| Compound | System | Theory | Remark | Si 2p3/2 BE (vs. E_vac of the adsorbate-free surface, one-point calibration to experiment) [eV] | EB(Si 2p3/2) − EB(substrate Si 2p3/2) [eV] | Si 2p3/2 CLS in the initial-state approximation, relative to the substrate peak [eV] | Final-state term of ΔEB(Si 2p3/2) relative to the substrate peak [eV] |
|---|---|---|---|---|---|---|---|
| (NH2 + H)/Si(100)-(2×1) (one pair per dimer, all NH2 on one side of the row) | Si atom (bonded to 3 Cl and Si) of intact adsorbed Si2Cl6, adsorbate coverage of 0.85 per nm² | r²SCAN ΔSCF on r²SCAN+rVV10 geometries | its lab check passed, but had no case like this | 106.34 | 3.09 | 1.59 | 1.50 |